MoWS2Se2 [P3m1] by PBE+D3(BJ) → ρ_calc 7.497 g/cc, average nearest-neighbour interatomic distance 2.448 Å, lattice parameter along the a axis 3.213 Å, lattice parameter c 12.44 Å, average distance from the W site to its 6 nearest neighbors 2.471 Å
Fe3CoMnNi [P4mm] by PBEsol (remark: doubtful) → ρ_calc 8.970 g/cc, average nearest-neighbour interatomic distance 2.446 Å, lattice parameter along the a axis 2.446 Å, lattice parameter c 10.52 Å, average distance from the Mn site to its 12 nearest neighbors 2.449 Å
SnHg3Se3Te [P4mm] by rev-vdW-DF2 → ρ_calc 8.716 g/cc, average nearest-neighbour interatomic distance 2.849 Å, lattice parameter along the a axis 4.171 Å, lattice parameter c 11.88 Å, average distance from the Hg site to its 3 nearest neighbors 2.917 Å
LaPdSb2 [P4/nmm] by PBEsol → ρ_calc 8.175 g/cc, average nearest-neighbour interatomic distance 2.959 Å, lattice parameter along the a axis 4.472 Å, lattice parameter c 9.930 Å, average distance from the Pd site to its 8 nearest neighbors 2.923 Å
CdTiNSb [P3m1] by PBE → ρ_calc 5.257 g/cc, average nearest-neighbour interatomic distance 2.166 Å, lattice parameter along the a axis 4.126 Å, lattice parameter c 6.343 Å, average distance from the Cd site to its 8 nearest neighbors 2.903 Å
Li2GaScO4 [C2/m] by PBEsol → ρ_calc 4.228 g/cc, average nearest-neighbour interatomic distance 2.040 Å, lattice parameter along the a axis 9.857 Å, lattice constant b 2.995 Å, lattice parameter c 5.192 Å, angle between the a and c axes of the conventional cell 99.32 deg
ReMoTe4 [P-6m2] by rev-vdW-DF2 → ρ_calc 8.583 g/cc, average nearest-neighbour interatomic distance 2.718 Å, lattice parameter along the a axis 3.594 Å, lattice parameter c 13.71 Å, average distance from the Re site to its 6 nearest neighbors 2.694 Å
CdZnSe2 [P3m1] by PBEsol → ρ_calc 5.522 g/cc, average nearest-neighbour interatomic distance 2.493 Å, lattice parameter along the a axis 4.129 Å, lattice parameter c 6.839 Å, average distance from the Se site to its 4 nearest neighbors 2.544 Å